Compound; Space group; System; Theory; Remark; Result
Al on Si's site near the interface of Si3N4 on the polar faces of Al0.25Ga0.75N; -; 2.6 Å into the amorphous Si3N4 from interface 1, the metal face, (0001), of Al0.25Ga0.75N against Si3N4, at a site bonded to 4 N; TASK; "one site in one model; shallow levels aren't counted; the defect moves or rebonds away from this site; a charge that is stable in HSE06 wasn't tried in r2SCAN"; "equilibrium charge state with EF = E_VBM of Al0.25Ga0.75N 2 e; favored charge state under n-type-limit conditions, EF = EC of Al0.25Ga0.75N -1 e"
amorphous Ga-Zn-O with Ga:Zn = 1:5; -; "O atom (bonded to 4 Zn; 2.76 Å from the defect) at interstitial H (charge -1; as H on metal; nearest metals Zn at 1.7 Å, Ga at 1.8 Å, Zn at 2.2 Å, Zn at 3.0 Å and Zn at 3.1 Å)"; LAK on r2SCAN geometries; "such values missed their lab check; a learned potential made the glass; usually not the lowest form at this charge"; electric quadrupole coupling constant C_Q of the O-17 nucleus -2.03 MHz
tetragonal Al3Ti; No. 139; Cl on Al's site near Al on Ti's site, D0₂₂ phase; PBEsol + defect scattering theory; not checked against measurements; orientationally averaged specific residual resistivity (dilute limit) 41.0 μΩ cm per at.%
polar orthorhombic (Pca21) Hf0.75Zr0.25O2 with Ti on 6.25% of the cation sites; -; stress-free, one quasi-random Hf23Zr7Ti2O64 cell, uniform polarization reversal with the polar and spacer layers swapping roles; PBEsol; "the same calculation in r2SCAN+rVV10 missed its lab check; another path to the same state is lower; real films switch at far lower fields"; "intrinsic coercive field from the maximum slope of the switching path, forward 13.2 MV/cm; intrinsic Ec from the steepest slope of the path (backward) 13.6 MV/cm"
α-quartz GeO2; No. 152; complex formed by O-site N and H in an interstitial position, charge +1, C1 symmetry, atom: the defect's H, with 1 N as neighbours; r²SCAN; -; "single-atom spring constant k_max along the stiffest direction with all other atoms clamped 36.5 eV/Å²; middle eigenvalue of the on-site force-constant matrix with all other atoms held fixed 4.43 eV/Å²; lowest eigenvalue of the single-atom Hessian (all other atoms frozen) 1.02 eV/Å²; H − D isotopic difference in harmonic zero-point vibrational energy (ZPVE) 83 meV"
bare Pd(111); -; "surface Pd atom (bonded to H and 9 Pd; level with the adsorbate-free surface's top heavy atom; one of 3 alike) beside reacted SiHMe3 (split into C3H9Si (on Pd) and H (on Pd)), coverage 0.95 per nm²"; RPBE ΔSCF on r2SCAN+rVV10 geometries; "its lab check passed, but had no case like this; other products may be lower"; "Pd 3d5/2 BE (vs. EF, one-point calibration to experiment) 335.05 eV; ΔEB(Pd 3d5/2) relative to the substrate line -0.03 eV"
hexagonal VSi2; No. 180; cleavage on the (0001) plane, C40 phase, cleavage at an interlayer spacing of 2.11 Å, mixed V/Si termination on both faces; r²SCAN; r2SCAN probably overstates the clean faces' magnetism; "rigid decohesion energy at an opening of 0.15 Å 0.183 J/m2; rigid decohesion energy at an opening of 0.3 Å 0.619 J/m2; rigid decohesion energy at an opening of 0.45 Å 1.154 J/m2; rigid decohesion energy at an opening of 0.51 Å 1.387 J/m2; rigid decohesion energy at an opening of 0.6 Å 1.736 J/m2; rigid decohesion energy at an opening of 0.8 Å 2.455 J/m2"
a shorted capacitor of polar (Pca21) Hf0.5Zr0.5O2 (001) between Mo(001) electrodes; -; 8 cation planes thick, ordered alloy, bcc Mo strained to fit the film, abrupt single-domain model, polarization counted from cubic fluorite; r2SCAN+rVV10; "not checked against measurements; the electrode is strained by up to 5.6%"; out-of-plane internal field E_int in the film (positive if parallel to the polarization) 2.4 MV/cm
β-Ga2O3; C2/m; Fe on Ga's site next to Li on Ga's site, charge -1, spin 2, on the Ga site with 4 O at a mean 1.84 Å and the Ga site with 6 O at a mean 2.00 Å, about C1 symmetry, nucleus: Li with 4 O at 1.83 to 2.09 Å, part of the defect, 3.4 Å from the atom with the most spin; HSE06; -; "smallest-magnitude principal component of the ⁷Li HFC tensor -0.51 MHz; A(⁷Li) principal value (middle in magnitude) -0.53 MHz; ⁷Li principal hyperfine coupling constant of largest magnitude 1.94 MHz"
GaMe3 adsorbed on bare Re(0001); -; coverage 0.95 per nm², reacted: split into GaCH3 (on Re) and 2 × CH3 (on Re), 2 Ga-C bonds opened; rev-vdW-DF2; "the same calculation in r2SCAN+rVV10 missed its lab check; other products may be lower"; reactive chemisorption energy, gas-phase reference (negative = exothermic) -3.23 eV
rutile TiO2; No. 136; Ti-site Ru, total magnetic moment 1 μB for q = -1 and 0 μB for q = -2; r²SCAN; "depends on the cell's size; such values missed their lab check"; "Franck–Condon relaxation energy in charge state -1 after a vertical transition from charge state -2 0.41 eV; HR factor, q = -1, starting at the q = -2 geometry 9.2; effective vibrational energy ħΩ of the charge -1 state along the -1/-2 configuration coordinate 24 meV; Franck–Condon relaxation energy in charge state -2 after a vertical transition from charge state -1 0.41 eV; HR factor, q = -2, starting at the q = -1 geometry 9.2; effective vibrational energy ħΩ of the charge -2 state along the -1/-2 configuration coordinate 24 meV"
AlN; -; complex formed by N-site O and Al-site Ti, charge 0, spin 1, about Cs symmetry, nucleus: Al with 4 N at 1.85 to 1.92 Å, 2.98 Å from the atom with the most spin, mean of 2 alike; HSE06; the isotropic part lacks core polarization; "a_iso(²⁷Al) 6.69 MHz; axial part b of the aluminum-27 hyperfine interaction (A∥ = A_iso + 2b) 0.44 MHz"
SiH(NMe2)3 adsorbed on aminated monoclinic HfO2(001), with 3.8 bridging NH2 and 3.8 bridging OH per nm²; -; molecular adsorbate, areal density 0.95 nm⁻²; r2SCAN+rVV10; the surface is metastable, as it has a lower form; "length of the shortest adsorbate-to-surface H-Hf bond 2.45 Å; largest change in Si-H bond length on adsorption 0.014 Å"
Zn/Hf co-substituted wurtzite Al0.75Sc0.25N with cation-site fractions of 2.08% Zn and 2.08% Hf; -; 0 GPa, one Al34Sc12HfZnN48 quasirandom supercell, lowest of the unconstrained ferroelectric switching paths found, 48 formula units; HSE06 on r2SCAN+rVV10 geometries; -; computed E_gap (at the transition state) 4.1 eV
F⁻ attack on a TaO(OH)2-OTaO(OH)2 cluster representing Ta2O5 with Ta–O bond rupture in aqueous medium; -; 6 additional explicit water molecules, 1 M etchant, pathway in which the metal first binds the incoming group; ωB97M-V/C-PCM//B3LYP-D4; "this method missed its lab check; includes the metal's uptake of water; the metal may hold too few waters; forms with a further bridge, which can be much lower, were left out"; "ΔG of the reactant complex vs. separated reactants (25 °C) -158.5 kJ/mol; G(TS1) − G(separated reactants) for Ta–F formation at 25 °C -138.7 kJ/mol; G_rel of the 1st intermediate (intact bond, new metal-bound group other than H2O, T = 25 °C, referenced to separated reactants) -196.5 kJ/mol; Gibbs free energy of the second transition state (H transfer) relative to the separated reactants at 25 °C -150.4 kJ/mol; G_rel of intermediate 2 after coordination of a new non-water ligand to the metal and before bond cleavage (25 °C, reference: separated reactants) -174.0 kJ/mol; Gibbs free energy of TS3 (Ta-O bond cleavage) relative to the separated reactants at 25 °C -129.2 kJ/mol"
α-cristobalite SiO2(101) with 4.9 single silanols per nm²; -; "band of the skeletal bend at CH bonded to two C and Ru (mixed with the bend of CH bonded to two C and Ru; skeletal bend at Ru bonded to five C and two O; the higher in wavenumber of 2 such; one mode per cell) at the reacting site before the step O-Ru(C5H5)* + H2O → O-Ru(OH)* + CpH (earlier: RuCp2 binds at O-H and loses Cp as CpH), 1.6 nm² cell"; PBEsol; "not checked against measurements; rough, from few k-points"; in-plane IR intensity per cell (x + y) 14 km/mol
amorphous In-Zn-O with In:Zn = 2:1; -; "In atom (neighbours O at 2.07, 2.13, 2.17, 2.29 and 2.31 Å; H at 1.87 Å; nearest metal Zn at 3.22 Å; 1.87 Å from the defect) at an O vacancy holding two H (charge 0; as two H on metals; the missing O was bonded to 4 In; nearest metals In at 1.9 Å, In at 2.1 Å, In at 2.4 Å, In at 2.6 Å and In at 3.4 Å)"; r2SCAN ΔSCF; "not checked against measurements; a learned potential made the glass"; In 3d core-level binding energy shift relative to the In average in the defect-free film -0.42 eV
tetragonal Nb4N3; No. 139; N-site Fe, lowest-energy inequivalent site, rich limits bounded by the elemental phases or spontaneous vacancy formation, competing compounds not considered; PBEsol on r2SCAN geometries; not checked against measurements; "Fe impurity formation energy in the Nb-rich limit, referenced to bulk Fe 2.86 eV; Fe impurity formation energy in the N-rich limit, referenced to bulk Fe 5.57 eV"
orthorhombic Ni2Si; No. 62; Ga_i diffusion, b is the shortest and c the longest lattice vector; optB86b-vdW on r2SCAN geometries; "not checked against measurements; a lower path may be missing"; "energy barrier for migration parallel to [010] 1.12 eV; migration energy for three-dimensional diffusion 1.28 eV; dissolution energy of Ga at the rate-limiting saddle point (reference: bulk gallium) 4.63 eV; Em for the direct interstitial mechanism, solute never residing on a host site 0.54 eV"
amorphous Ga-Zn-O with Ga:Zn = 1:1; -; "O atom (bonded to 2 Ga and 1 Zn; to 2 Ga and 2 Zn without the defect; 1.81 Å from the defect) at interstitial H (charge -1; as a hydroxyl; nearest metals Zn at 2.3 Å, Zn at 2.4 Å, Ga at 2.6 Å, Zn at 2.9 Å and Ga at 2.9 Å)"; HSE06 on r2SCAN geometries; "such values missed their lab check; a learned potential made the glass; metals trap two of the electrons; includes a lasting rearrangement of the glass"; electric quadrupole coupling constant C_Q of the O-17 nucleus -4.58 MHz
Al(CH3)3* → Al(CH3)2* + CH3* over Rh(111) precovered with acetylacetonate at 1.9 nm⁻²; -; 1.57 nm² cell, acac: acetylacetonate; harmonic transition-state theory on optB88-vdW//rev-vdW-DF2; "the same calculation in rev-vdW-DF2 missed its lab check on clean surfaces' barriers; an adsorbed state may be short-lived; may be too fast, as any rise to the separated fragments isn't counted"; "base-10 logarithm of the forward reaction rate constant in s⁻¹ at 200 °C 12.2; base-10 logarithm of the forward reaction rate constant in s⁻¹ at 300 °C 12.3; base-10 logarithm of the forward reaction rate constant in s⁻¹ at 400 °C 12.3"
a-InGaZnO (In:Ga:Zn = 4:1:1); -; "Ga atom (bonded to 4 O; 2.72 Å from the defect) at interstitial H (charge +1; as a hydroxyl; nearest metals Ga at 2.7 Å, Ga at 2.7 Å, In at 2.8 Å, In at 2.8 Å and In at 3.0 Å)"; r²SCAN; "such values missed their lab check; a learned potential made the glass"; "C_Q(⁷¹Ga) 16.1 MHz; EFG asymmetry parameter η 0.58"
bare p(2×2) buckled-dimer (100) surface of silicon modified by adding 10.2 bromine atoms per square nanometer; -; recoil ejection of Br from the surface, topmost Br, bonded to 1 surface Si atom, initial velocity along the outward normal, 1.18 nm² supercell, T = 0 K; r²SCAN; Bader's method divides the host's own bonds unreliably; pre-recoil average Bader net charge of the silicon atoms bonded to it 1.81 e
amorphous In-Ga-O with In:Ga = 1:5; -; "Ga atom (bonded to 6 O; 3.62 Å from the defect) at an O vacancy (charge +2; the missing O was bonded to 3 Ga; nearest metals Ga at 1.9 Å, Ga at 1.9 Å, Ga at 2.0 Å, Ga at 3.5 Å and Ga at 3.6 Å)"; r²SCAN; "not checked against measurements; a learned potential made the glass; without the cell's charged background, about 0.2 eV higher per unit of positive charge; with the core hole its sign may differ"; "Ga 1s XPS binding energy shift (initial-state approximation) referenced to the mean of all Ga sites in the defect-free film 0.01 eV; initial-state Ga 1s core-level shift (CLS) from the same atom's binding energy in the pristine structure 0.31 eV"
a-InGaZnO (In:Ga:Zn = 2:3:1); -; "O atom (bonded to 1 In and 2 Ga; 2.53 Å from the defect) at an O vacancy (charge +2; the missing O was bonded to 2 In and 1 Ga; nearest metals In at 1.7 Å, Ga at 2.1 Å, In at 2.5 Å, Ga at 2.8 Å and Zn at 3.0 Å)"; r²SCAN; "such values missed their lab check; a learned potential made the glass; includes a lasting rearrangement of the glass"; "electric quadrupole coupling constant C_Q of the O-17 nucleus 6.73 MHz; EFG asymmetry parameter η 0.26"
a Si vacancy near the interface of Si3N4 on Si(001); -; 1.2 Å into the Si from interface 1; TASK; "one site in one model; includes a wider rearrangement of the stack; the carrier is trapped on other atoms nearby; its rebonding leaves an atom further out short of a bond; the same calculation in HSE06 missed its lab check"; E(0/-1) − EV, with EV of Si 0.36 eV
monoclinic ZrO2; -; complex formed by O-site Cl and Zr-site Mg, charge 0, spin 1/2, on the O site with 3 Zr at a mean 2.09 Å, about C1 symmetry, nucleus: Mg with 5 O at 1.95 to 2.45 Å and 1 Cl at 2.34 Å, part of the defect, 2.33 Å from the atom with the most spin; HSE06; "this charge is never the stable one; the isotropic part lacks core polarization"; "²⁵Mg principal hyperfine coupling constant of smallest magnitude 0.85 MHz; ²⁵Mg HFC principal component Aii (middle in magnitude) 1.47 MHz; ²⁵Mg principal hyperfine coupling constant of largest magnitude 1.61 MHz"
hydroxylated α-Al2O3(0001), with 15.3 bridging OH per nm²; -; "Al atom (in C4H10AlO4; bonded to 2 O, and to 3 O of the surface) of the adsorbed product of the step O-AlMe(OiPr)* + O3 → O-Al(OiPr)(OOOMe)* (earlier: AlMe2(OiPr) monomer binds at O-H and loses Me as CH4), coverage 0.73 per nm²"; HSE06 ΔSCF on r2SCAN+rVV10 geometries; "its lab check passed, but had no case like this; the product may have lower forms"; ΔEB(Al 2p3/2) relative to the substrate line 0.39 eV
In on Hf's site near the interface of amorphous HfO2 on amorphous InGaZn4O7; -; 2.0 Å into the amorphous HfO2 from interface 2, at a site bonded to 8 O; r²SCAN; "one site in one model; includes a wider rearrangement of the stack; involves a charge at which the stack's own anions bond to each other; not converged with the cell's size; the same calculation in HSE06 missed its lab check"; U_eff (q = 0) 0.55 eV
reaction HCOOH* → HCO* + OH* on Ru(0001) precovered with 1.3 hfac per nm²; -; 1.59 nm² cell, hfac: hexafluoroacetylacetonate; r2SCAN+rVV10//rev-vdW-DF2; "the same calculation in rev-vdW-DF2 missed its lab check on clean surfaces' barriers; the clean surface's cell may differ in width"; change in apparent activation energy relative to the clean surface, both measured from the gas phase -0.14 eV
one Re atom on free-standing monolayer 1H-MoS2 with Re in place of one Mo; -; at its landing site; r2SCAN+rVV10; -; q_Bader(Re) 0.81 e
amorphous In-Zn-O with In:Zn = 1:1; -; "O atom (bonded to 3 In and 1 Zn; 2.98 Å from the defect) at interstitial H (charge -1; as H on metal; nearest metals Zn at 1.6 Å, In at 2.0 Å, In at 2.7 Å, Zn at 2.7 Å and Zn at 2.8 Å)"; r²SCAN; "such values missed their lab check; a learned potential made the glass; usually not the lowest form at this charge; includes a lasting rearrangement of the glass"; "electric quadrupole coupling constant C_Q of the O-17 nucleus -2.23 MHz; EFG asymmetry parameter η 0.67"